Simulation summary

We ran LAK on Pd₃Ge (Pm-3m) and found that its average Fermi velocity is 2.536 10⁵ m/s.
We ran PET-OMat-S+D3(BJ) (machine-learned potential) on ordered AlSe₀.₅S₀.₅ (P3m1) and found that its average volume per atom is 22.9 Å3/atom.
When orthorhombic barium metatitanate (-2.4% (001) biaxial strain, out-of-plane dimension fixed) is calculated with DFT-PBEsol, the static εr is 59.8. In the lab, unstrained BaTiO3 (orthorhombic perovskite, Amm2) shows a static permittivity of 800 (213 to 268 K, approximate, below 100 MHz).
We ran vdW-DF-cx on ordered PbS₀.₆Te₀.₄ (R-3m) and found that its average volume per atom is 29.4 Å3/atom.
When high quartz (silicon(IV) oxide) (+3% isotropic strain within the (0001) plane) is calculated with DFT-PBE, the E_strain is 11.06 meV/atom and the average in-plane stress (tensile positive) is 4.333 GPa.
We ran PBEsol+D3 on SrCaTe2 (P4/mmm) and found that its second-order elastic constant C13 is 14.03 GPa, its second-order elastic constant C33 is 108.4 GPa, its second-order elastic constant C44 is 19.19 GPa, its Hill-averaged Poisson ratio is 0.249, its speed of sound (longitudinal, polycrystalline) is 4.130 km s⁻¹ and its transverse wave speed cT in a polycrystalline solid is 2.387 km s⁻¹.
We ran r2SCAN+D3(BJ) on GaAlP2 (P-4m2) (remark: doubtful) and found that its electron band mass is 0.44 m0.
We ran hybrid DFT (HSE06) on ordered Sc₀.₅Al₀.₅N (R-3m) and found that its calculated band gap Eg is 1.92 eV.